formula & space group & functional & result \\
\hline
Cu2ZnInS4 & I-42m & r2SCAN meta-GGA & principal EFG component V$_{zz}$ at the Cu site 0.79 ×10²¹ V/m²; quadrupole asymmetry parameter for copper 0.00; absolute value of the nuclear quadrupole coupling constant of copper 4.18 MHz; highest pure quadrupole resonance frequency of copper 2.09 MHz; principal EFG component V$_{zz}$ at the Zn site -0.88 ×10²¹ V/m²; quadrupole asymmetry parameter for zinc 0.00 \\
Co$_{6}$MgY$_{12}$ & No. 204 & r2SCAN meta-GGA & principal EFG component V$_{zz}$ at the Y site -4.10 ×10²¹ V/m²; quadrupole asymmetry parameter for yttrium 0.58; principal EFG component V$_{zz}$ at the Mg site 0.00 ×10²¹ V/m²; principal EFG component V$_{zz}$ at the Co site -4.42 ×10²¹ V/m²; quadrupole asymmetry parameter for cobalt 0.92; absolute value of the nuclear quadrupole coupling constant of cobalt 44.9 MHz \\
armstrongite (CaZrSi$_{6}$O$_{15}$·2H$_{2}$O) & - & r2SCAN meta-GGA & principal EFG component V$_{zz}$ at the Ca site 2.17 ×10²¹ V/m²; quadrupole asymmetry parameter for calcium 0.32; absolute value of the nuclear quadrupole coupling constant of calcium 2.14 MHz; highest pure quadrupole resonance frequency of calcium 0.453 MHz; principal EFG component V$_{zz}$ at the Zr site -8.80 ×10²¹ V/m²; quadrupole asymmetry parameter for zirconium 0.77 \\
TaSr$_{3}$NaO$_{6}$ & No. 167 & r2SCAN meta-GGA & principal EFG component V$_{zz}$ at the O site -0.60 ×10²¹ V/m²; quadrupole asymmetry parameter for oxygen 0.87; absolute value of the nuclear quadrupole coupling constant of oxygen 0.371 MHz; highest pure quadrupole resonance frequency of oxygen 0.100 MHz \\
Sn$_{2}$In$_{3}$RuY$_{3}$ & No. 189 & r2SCAN meta-GGA & principal EFG component V$_{zz}$ at the Y site -2.89 ×10²¹ V/m²; quadrupole asymmetry parameter for yttrium 0.91; principal EFG component V$_{zz}$ at the Ru site 4.58 ×10²¹ V/m²; quadrupole asymmetry parameter for ruthenium 0.00; absolute value of the nuclear quadrupole coupling constant of ruthenium 51.0 MHz; highest pure quadrupole resonance frequency of ruthenium 15.3 MHz \\
SrIrF6·2H2O & P21/c & r2SCAN meta-GGA & principal EFG component V$_{zz}$ at the Sr site 3.20 ×10²¹ V/m²; quadrupole asymmetry parameter for strontium 0.34; absolute value of the nuclear quadrupole coupling constant of strontium 23.6 MHz; highest pure quadrupole resonance frequency of strontium 3.90 MHz \\
PbRhSr & No. 12 & r2SCAN meta-GGA & principal EFG component V$_{zz}$ at the Sr site -5.29 ×10²¹ V/m²; quadrupole asymmetry parameter for strontium 0.17; absolute value of the nuclear quadrupole coupling constant of strontium 39.0 MHz; highest pure quadrupole resonance frequency of strontium 6.48 MHz; principal EFG component V$_{zz}$ at the Rh site 6.08 ×10²¹ V/m²; quadrupole asymmetry parameter for rhodium 0.11 \\
LiUF4 & C2/c & r2SCAN+U & principal EFG component V$_{zz}$ at the Li site 0.072 ×10²¹ V/m²; quadrupole asymmetry parameter for lithium 0.74; absolute value of the nuclear quadrupole coupling constant of lithium 0.069 MHz; highest pure quadrupole resonance frequency of lithium 0.038 MHz \\
YCd$_{4}$O$_{10}$B$_{3}$ & No. 8 & r2SCAN meta-GGA & principal EFG component V$_{zz}$ at the Y site -8.44 ×10²¹ V/m²; quadrupole asymmetry parameter for yttrium 0.66 \\
USr$_{2}$CsO$_{5}$ & No. 71 & r2SCAN+U & principal EFG component V$_{zz}$ at the Cs site 15.2 ×10²¹ V/m²; quadrupole asymmetry parameter for cesium 0.20; absolute value of the nuclear quadrupole coupling constant of cesium 1.26 MHz; highest pure quadrupole resonance frequency of cesium 0.269 MHz; principal EFG component V$_{zz}$ at the Sr site 6.34 ×10²¹ V/m²; quadrupole asymmetry parameter for strontium 0.01 \\
RbMgScSe3 & P21/m & r2SCAN+rVV10 & principal EFG component V$_{zz}$ at the Rb site -1.77 ×10²¹ V/m²; quadrupole asymmetry parameter for rubidium 0.94; absolute value of the nuclear quadrupole coupling constant of rubidium 5.72 MHz; highest pure quadrupole resonance frequency of rubidium 3.26 MHz; principal EFG component V$_{zz}$ at the Mg site 0.82 ×10²¹ V/m²; quadrupole asymmetry parameter for magnesium 0.86 \\
CrAgNaCl$_{6}$ & No. 5 & r2SCAN+U & principal EFG component V$_{zz}$ at the Cr site 2.03 ×10²¹ V/m²; quadrupole asymmetry parameter for chromium 0.00; absolute value of the nuclear quadrupole coupling constant of chromium 7.36 MHz; highest pure quadrupole resonance frequency of chromium 3.68 MHz \\
Rh$_{3}$PtNa$_{3}$O$_{8}$ & No. 166 & r2SCAN meta-GGA & principal EFG component V$_{zz}$ at the Na site -0.48 ×10²¹ V/m²; quadrupole asymmetry parameter for sodium 1; absolute value of the nuclear quadrupole coupling constant of sodium 1.21 MHz; highest pure quadrupole resonance frequency of sodium 0.699 MHz; principal EFG component V$_{zz}$ at the Rh site -1.26 ×10²¹ V/m²; quadrupole asymmetry parameter for rhodium 0.65 \\
KGeON & No. 29 & r2SCAN meta-GGA & principal EFG component V$_{zz}$ at the K site 1.33 ×10²¹ V/m²; quadrupole asymmetry parameter for potassium 0.92; absolute value of the nuclear quadrupole coupling constant of potassium 1.95 MHz; highest pure quadrupole resonance frequency of potassium 1.10 MHz; principal EFG component V$_{zz}$ at the Ge site -6.00 ×10²¹ V/m²; quadrupole asymmetry parameter for germanium 0.40 \\
Pt$_{2}$ThAc & No. 166 & r2SCAN meta-GGA & principal EFG component V$_{zz}$ at the Ac site -5.21 ×10²¹ V/m²; quadrupole asymmetry parameter for actinium 0.00; principal EFG component V$_{zz}$ at the Th site 3.98 ×10²¹ V/m²; quadrupole asymmetry parameter for thorium 0.00; absolute value of the nuclear quadrupole coupling constant of thorium 299 MHz; highest pure quadrupole resonance frequency of thorium 89.7 MHz \\
KBPO$_{4}$F & No. 9 & r2SCAN meta-GGA & principal EFG component V$_{zz}$ at the K site 0.73 ×10²¹ V/m²; quadrupole asymmetry parameter for potassium 0.19; absolute value of the nuclear quadrupole coupling constant of potassium 1.06 MHz; highest pure quadrupole resonance frequency of potassium 0.535 MHz; principal EFG component V$_{zz}$ at the B site 0.29 ×10²¹ V/m²; quadrupole asymmetry parameter for boron 0.06 \\
Ga$_{3}$AuLa & No. 63 & r2SCAN meta-GGA & principal EFG component V$_{zz}$ at the La site 6.76 ×10²¹ V/m²; quadrupole asymmetry parameter for lanthanum 0.06; absolute value of the nuclear quadrupole coupling constant of lanthanum 33.7 MHz; highest pure quadrupole resonance frequency of lanthanum 7.21 MHz \\
Pd$_{5}$Hf & No. 12 & r2SCAN meta-GGA & principal EFG component V$_{zz}$ at the Hf site 6.13 ×10²¹ V/m²; quadrupole asymmetry parameter for hafnium 0.38; absolute value of the nuclear quadrupole coupling constant of hafnium 499 MHz; highest pure quadrupole resonance frequency of hafnium 105 MHz \\
Mg2Au4Sn & C2/m & r2SCAN meta-GGA & principal EFG component V$_{zz}$ at the Sn site 4.60 ×10²¹ V/m²; quadrupole asymmetry parameter for tin 0.78 \\
Ni3Cu & Pmmm & r2SCAN meta-GGA & principal EFG component V$_{zz}$ at the Cu site 0.40 ×10²¹ V/m²; quadrupole asymmetry parameter for copper 0.45; absolute value of the nuclear quadrupole coupling constant of copper 2.15 MHz; highest pure quadrupole resonance frequency of copper 1.11 MHz \\
GaMgIO$_{6}$ & No. 163 & r2SCAN meta-GGA & principal EFG component V$_{zz}$ at the O site 13.6 ×10²¹ V/m²; quadrupole asymmetry parameter for oxygen 0.70; absolute value of the nuclear quadrupole coupling constant of oxygen 8.44 MHz; highest pure quadrupole resonance frequency of oxygen 2.35 MHz \\
Ag$_{2}$PdMg$_{3}$Y$_{3}$ & No. 189 & r2SCAN meta-GGA & principal EFG component V$_{zz}$ at the Pd site 0.45 ×10²¹ V/m²; quadrupole asymmetry parameter for palladium 0.00; absolute value of the nuclear quadrupole coupling constant of palladium 7.23 MHz; highest pure quadrupole resonance frequency of palladium 2.17 MHz; principal EFG component V$_{zz}$ at the Ag site 3.82 ×10²¹ V/m²; quadrupole asymmetry parameter for silver 0.00 \\
SbCNS3F6 & P-1 & r2SCAN+rVV10 & principal EFG component V$_{zz}$ at the Sb site 2.94 ×10²¹ V/m²; quadrupole asymmetry parameter for antimony 0.74; absolute value of the nuclear quadrupole coupling constant of antimony 38.7 MHz; highest pure quadrupole resonance frequency of antimony 10.7 MHz; principal EFG component V$_{zz}$ at the C site -1.68 ×10²¹ V/m²; quadrupole asymmetry parameter for carbon 0.05 \\
Ru$_{2}$CoMgC & No. 123 & r2SCAN meta-GGA & principal EFG component V$_{zz}$ at the Mg site -0.78 ×10²¹ V/m²; quadrupole asymmetry parameter for magnesium 0.00; absolute value of the nuclear quadrupole coupling constant of magnesium 3.74 MHz; highest pure quadrupole resonance frequency of magnesium 1.12 MHz; principal EFG component V$_{zz}$ at the Co site -2.09 ×10²¹ V/m²; quadrupole asymmetry parameter for cobalt 0.00 \\